Within r²SCAN+rVV10, Al₃Na₇O₈ [#2] is found to have a calculated density of 2.71 g/cm^3, an energy above the lowest-energy combination of other phases of -10 meV/atom and a cohesive energy per atom of 4.73 eV per atom.